Ge2 Ir2 Tb1 (P4/nmm) | DFT-r2SCAN | E_form: -0.8 eV atom⁻¹
B2 Nb4 S1 Sn1 (P-6m2) | DFT-r2SCAN | E_form: -0.8 eV atom⁻¹
Ce2 K2 Se6 Sn1 (C2/m) | r²SCAN+rVV10 | E_form: -1.5 eV atom⁻¹
As2 Ge2 Ti5 (Cmce) | DFT-r2SCAN | E_form: -0.9 eV atom⁻¹